Formula & Symmetry & System & Functional & E$_{form}$ [eV] \\
\hline
trigonal Nb$_5$WC$_2$N$_4$ & P3m1 & neutral Nb monovacancy (site 4 of 5), vs. pure elements, 48 atoms/cell & PBEsol & 4.3 \\